First-principles data

With r2SCAN+rVV10 shifted to the HSE06 gap, we obtain for C15H11NO (space group P-1, No. 2) an energy at which direct absorption first reaches 1 per micrometre of 3.53 eV, a calculated offset of the absorption onset above the band gap of 0.20 eV, an energy at which direct absorption first reaches 10 per micrometre of 3.55 eV, a direct optical absorption coefficient α at λ = 589 nm of 0.00 per μm and an ideal solar cell efficiency η (thickness L = 0.5 μm, direct absorption) of 1.1 %.

With r2SCAN+rVV10 shifted to the HSE06 gap, we obtain for K5IBr4 (space group I4/mmm) an energy at which direct absorption first reaches 1 per micrometre of 5.39 eV, a calculated offset of the absorption onset above the band gap of 0.26 eV, an energy at which direct absorption first reaches 10 per micrometre of 6.17 eV, a direct optical absorption coefficient α at λ = 589 nm of 0.00 per μm and an ideal solar cell efficiency η (thickness L = 0.5 μm, direct absorption) of 0.0 %.

With r2SCAN+rVV10 shifted to the HSE06 gap, we obtain for C8H4Cu3N7 (space group C2/c, No. 15) an energy at which direct absorption first reaches 1 per micrometre of 3.10 eV, a calculated offset of the absorption onset above the band gap of 0.03 eV, an energy at which direct absorption first reaches 10 per micrometre of 3.97 eV, a direct optical absorption coefficient α at λ = 589 nm of 0.00 per μm and an ideal solar cell efficiency η (thickness L = 0.5 μm, direct absorption) of 3.3 %.

Calculations on C30H20Cd3N14S12 (space group P-1, No. 2) with r2SCAN+rVV10 shifted to the HSE06 gap yield an energy at which direct absorption first reaches 1 per micrometre of 2.99 eV, a calculated offset of the absorption onset above the band gap of 0.08 eV, an energy at which direct absorption first reaches 10 per micrometre of 3.99 eV, a direct optical absorption coefficient α at λ = 589 nm of 0.00 per μm and an ideal solar cell efficiency η (thickness L = 0.5 μm, direct absorption) of 4.3 %.

Calculations on La2MgHfO6 (space group P21/c) with r2SCAN shifted to the HSE06 gap yield an energy at which direct absorption first reaches 1 per micrometre of 6.26 eV, a calculated offset of the absorption onset above the band gap of 0.08 eV, an energy at which direct absorption first reaches 10 per micrometre of 6.48 eV, a direct optical absorption coefficient α at λ = 589 nm of 0.00 per μm and an ideal solar cell efficiency η (thickness L = 0.5 μm, direct absorption) of 0.0 %.

With r2SCAN shifted to the HSE06 gap, we obtain for BaPO3F (barium monofluorophosphate) (space group P21/c, No. 14) an energy at which direct absorption first reaches 1 per micrometre of 8.12 eV, a calculated offset of the absorption onset above the band gap of 0.80 eV, an energy at which direct absorption first reaches 10 per micrometre of 8.77 eV, a direct optical absorption coefficient α at λ = 589 nm of 0.00 per μm and an ideal solar cell efficiency η (thickness L = 0.5 μm, direct absorption) of 0.0 %.

Calculations on K2H2Se (space group C2/c, No. 15) with r2SCAN shifted to the HSE06 gap yield an energy at which direct absorption first reaches 1 per micrometre of 4.56 eV, a calculated offset of the absorption onset above the band gap of 0.07 eV, an energy at which direct absorption first reaches 10 per micrometre of 4.64 eV, a direct optical absorption coefficient α at λ = 589 nm of 0.00 per μm and an ideal solar cell efficiency η (thickness L = 0.5 μm, direct absorption) of 0.0 %.

Calculations on Rb3Nb3O6(BO3)2 (space group P31m) with r2SCAN shifted to the HSE06 gap yield an energy at which direct absorption first reaches 1 per micrometre of 4.60 eV, a calculated offset of the absorption onset above the band gap of 0.54 eV, an energy at which direct absorption first reaches 10 per micrometre of 4.88 eV, a direct optical absorption coefficient α at λ = 589 nm of 0.00 per μm and an ideal solar cell efficiency η (thickness L = 0.5 μm, direct absorption) of 0.0 %.